Calculated properties

formula  space group  functional  energy width of the hyperbolic regime [eV]  C* (CIE L*C*h)  lightness L*  colour coordinate a*  CIELAB b*  lowest plasma energy E$_{p}$ over electric-field directions [eV]
LaPt2B2C  I4/mmm  DFT (r2SCAN)  0.00  5  71  0.00  5  4.67
ZrTa2N  P4/nmm  DFT (r2SCAN)  0.00  4  78  2  3  3.85
SnTe  Pm-3m  DFT (r2SCAN)  0.00  12  79.3  -3  -12  6.68
MoSi2-type Hf$_{2}$Cu  I4/mmm  DFT (r2SCAN)  0.00  2  77  -1  -2  3.08
Ga6 Sc5 Zr5  Amm2  DFT (r2SCAN)  0.00  10  78  -1  10  1.37
Bi2 Cu1 Pd5  Pmma  DFT (r2SCAN)  0.00  3  80.1  0.00  3  3.21
Cu4 Mg1 Nd1  F-43m  DFT (r2SCAN)  0.00  7  82  2  7  4.39
ZrSiS  P4/nmm  DFT (r2SCAN)  0.34  3  73  -1  2  1.07
Sc3Pt2In3  P-62m  DFT (r2SCAN)  0.00  8  80  0.00  8  3.16
Co1 Cu3 Y4  Pmm2  DFT (r2SCAN)  0.00  8  80  -1  7  2.23
Nb6 Pd1 Rh1  P4/mmm  DFT (r2SCAN)  0.00  5  89  -1  5  3.87
Hf1 Ni12 Zn3  P4/mmm  DFT (r2SCAN)  0.00  4  82  2  3  2.44
Bi8 La4 Zn3  I-42m  DFT (r2SCAN)  0.52  2  77  2  -2  1.15
C49 titanium disilicide  -  DFT (r2SCAN)  0.00  1  77  1  1  2.29
Ta8 Tc1  I4/mmm  r²SCAN+rVV10  0.00  3  75  1  -3  5.38
Cu2 Sb2 Sr1  P4/nmm  DFT (r2SCAN)  0.54  11  68.9  -3  -10  2.50